Computed values

r2SCAN on HSE06 geometries predicts that the As_C–V_C pair in carbon in Fd-3m, no. 227 (charge +1, spin 1, about D3d symmetry, nucleus: C with 4 C at 1.51 to 1.56 Å, 1.51 Å from the atom with the most spin, mean of 12 alike) (remark: in a test radical the isotropic part was over 25% off the all-electron value) has a carbon-13 contact hyperfine coupling of -2.15 MHz and an axial component b of the carbon-13 hyperfine tensor (A∥ = a + 2b) of 1.00 MHz.
r2SCAN ΔSCF on r2SCAN+rVV10 geometries gives a surface Ga atom (bonded to 3 O, and to O of the adsorbate; 1.1 Å below the adsorbate-free surface's top heavy atom) beside the adsorbed product of the step O-GaMe2* + H2O → O-GaMe(OH)* + CH4 (earlier: GaMe3 binds at O-H and loses Me as CH4) on amorphous InGaZnO4 bearing 6.9 OH groups per square nanometer (adsorbate coverage of 0.86 per nm²) (remark: its lab check passed, but had no case like this; one small patch, and a learned potential made the glass; the surface is metastable, as it has a lower form; its calibration, in a metal, may not carry over; the product may have lower forms) a Ga 2p3/2 core ionization energy (relative to the vacuum level of the surface with no adsorbate, calibrated using one experimental peak) of 1122.53 eV.
r2SCAN+rVV10 gives the etch step (*O)2HfF2 + HF(g) + H2O(g) → (*O)HfF3 + *OH + H2O(g) (HF breaking the Hf-O back bond, with H2O as the proton's relay; once the site has reacted with 1 HF; Hf in place of the reacting Si atom; the site also has a dative bond to *OH) on α-cristobalite SiO2(101) with 4.9 single silanols per nm² (1.63 nm² cell) (remark: not checked against measurements) a combined adsorption energy E_ads of both molecules in the pre-reaction complex (negative if favourable) of -1.71 eV, an energy of reaction for infinitely separated reactants and products of -0.65 eV, a ΔE (separated reactants → adsorbed products) of -1.20 eV and an E_des of the gaseous product of 0.55 eV.
RPBE//rev-vdW-DF2 predicts that the elementary step TiH(NH2)F* → TiH(NH2)* + F* at the N/Ti-terminated (100) surface of TiN has an Ea from the adsorbed reactant of 1.53 eV.
RPBE on r2SCAN+rVV10 geometries predicts that single cesium atom on free-standing graphene with a divacancy whose 4 rim carbons each carry one H (remark: the same calculation in r2SCAN+rVV10 missed its lab check) has an E_ads at the most favorable site, referenced to the isolated atom, positive for binding of 1.20 eV, a saddle-point energy for passing through, measured from the free-atom limit of 6.33 eV, an energy at the global minimum site vs. adatom on the pristine sheet of -0.10 eV and an energy difference between the penetration transition state and an adatom on the pristine sheet, positive if the transition state is higher of 7.43 eV.
PBEsol on rescaled r2SCAN geometries predicts that an unsupported 0.71-nm-thick nanosheet with (110) faces, made of copper dialuminide in I4/mcm, no. 140 (7 atomic planes, Al termination top and bottom, bulk-truncated d12(Al–Cu) = 0.77 Å, 300 K, I ∥ [001]) (remark: not checked against measurements) has a width-normalised ballistic conductance for a chemical potential shift of -0.2 eV of 8.89 G₀/nm, a width-normalised ballistic conductance for a chemical potential shift of -0.1 eV of 8.69 G₀/nm, a width-normalised ballistic conductance for a chemical potential shift of +0.1 eV of 8.90 G₀/nm and a width-normalised ballistic conductance for a chemical potential shift of +0.2 eV of 8.80 G₀/nm.
HSE06 gives the Ga_Si–C_i pair in silicon (total magnetization (μB): 0 for q = +1, 1 for q = 0, metastable minimum for q = 0) (remark: it has rearranged away from the named sites; from an extrapolated curve; such values missed their lab check) a ΔE_rel at q = 0, initial geometry q = +1 of 0.35 eV.
r2SCAN gives the C_O–H_i pair in bixbyite indium oxide (charge-state-specific ground-state geometry) (remark: not checked against measurements) a lowest principal value of the force dipole tensor at defect charge q = -1, Fermi level at the top of the valence band (positive when it dilates the crystal) of 7.0 eV, a middle of the three eigenvalues of the elastic dipole P, charge state q = -1, Fermi level pinned at the VBM, P > 0 for expansion of 8.0 eV and a P1 in the -1 charge state for EF = Ev (elastic dipole principal values ordered P1 ≥ P2 ≥ P3, positive for dilatation of the crystal) of 9.0 eV.
ωB97X-D3(BJ) predicts that gaseous Hhfac⁺ (doublet, cation of: hexafluoroacetylacetone (enol)) has a least positive Hirshfeld partial charge among the fluorine atoms of -0.04 e, a maximum Hirshfeld atomic charge q_max(F) of -0.02 e, a lowest Hirshfeld charge on any C atom not bonded to H of 0.17 e, a max q_Hirshfeld(C not bonded to H) of 0.27 e, a Hirshfeld group charge of OH of 0.20 e and a Hirshfeld group charge of CH of 0.21 e.
r2SCAN+rVV10 gives ethanol adsorbed on hydroxylated m-ZrO2(-111), bridging OH coverage 4.5 nm⁻² (1.33 nm² supercell) (remark: includes a rearrangement of the surface) a change in the surface-normal dipole moment per cell on adsorption, positive if its positive end is on the vacuum side of 0.16 e Å, a ΔE_ZPE of adsorption of 0.02 eV and a ΔS_ads^harm at 250 °C, 1 bar of -170 J/(mol K).
r2SCAN-D4//ωB97X-D3(BJ) gives the formation of the MoF⁺/O⁻ ion pair in electron collisions with free MoOF molecules (remark: not checked against measurements) a thermochemical reaction threshold ΔE(0 K) of 13.29 eV.
RPBE on r2SCAN geometries predicts that the intrinsic stacking fault on (111) in a random fcc Ag0.833Zn0.167 alloy (without segregation) (remark: the same calculation in r2SCAN missed its lab check) has a stacking fault energy of 5.5 mJ/m².